Simulation summary

- intermetallic Ti3Rh5Al4 (#25), in the Ti3Co5Al4 lattice: DFT (LDA) calculated band gap 0.0 eV
- intermetallic LaGa2 (#191), +2% uniaxial strain parallel to [1-100]: HISS calculated band gap 0.0 eV; vs experiment: unstrained LaGa2 (P6/mmm): band gap = 0 eV (a metal, no gap)
- Au2SrGeO4 (#23), -3% uniaxial strain parallel to [010]: revPBE0 calculated band gap 2.0 eV
- ScGe2BiTe5 (#156), (0001) plane strained biaxially by -2%: GLLB-SC calculated band gap 1.0 eV